1. As1 Li1 O6 Te1 in #149: r2SCAN+rVV10 density 5.15 g cm⁻³, E_hull (compound itself excluded from the hull) 2 meV per atom, cohesive energy per atom 4.13 eV/atom
2. (111)-oriented Rh3 Th1 surface in #221: r2SCAN+rVV10 workfunction 3.93 eV
3. B2 Mg1 O6 Sr2 in #12: DFT (r2SCAN) E_hull (compound itself excluded from the hull) -27 meV per atom
4. H1 La6 Ni6 Y3 in #148, no spin: DFT (r2SCAN) theoretical bandgap energy 0.00 eV
5. PtHg in P4/mmm, (111) surface: DFT-PBE surface energy γ 0.69 J/m^2
6. Ga7 Pt3 in #229: r2SCAN+rVV10 ΔEf -0.55 eV/atom
7. phosphorus oxynitride in #119: DFT (r2SCAN) theoretical bandgap energy 5.62 eV
8. (121)-oriented Cu4 Ge4 Tm3 surface in #71: PET-MAD H2 dissociation TS energy from a machine-learning potential on structures it optimized 0.16 eV, adsorption energy of intact H2 from a machine-learned potential, with geometries optimized by the same potential -0.18 eV, machine-learned force field (MLFF) energy of side-by-side H2 dissociation products at MLFF-optimized geometries -0.32 eV
9. Mg- and O-doped GaAs (N_Mg = 10^17 cm⁻³, N_O = 10^15 cm⁻³, T_growth = 800 °C, anion share = 0.25): VASP (PBEsol) (remark: an upper limit) log10 of the solubility limit in cm⁻³ 10.00
10. (110)-oriented Ge1 Pt1 Zr1 surface in #216: DD-RSH-CAM, with the vacuum from r2SCAN+rVV10 depth of the valence band maximum below the vacuum level from DD-RSH-CAM 4.44 eV, depth of the DD-RSH-CAM conduction band minimum below the vacuum level 3.05 eV
11. Cu2 Ga5 V1 in #139: DFT (r2SCAN) magnetic moment 0.00 Bohr magnetons per atom
12. thallium tetrachlorogallate in #121: r2SCAN+rVV10 mh* along the heaviest direction 1.71 m_0, energy separation to the next band at the valence band maximum 0.78 eV, closest approach in energy of the next band to the lowest conduction band in the vicinity of the CBM 0.67 eV, smallest energy separation to the next band among states near the valence band maximum 0.71 eV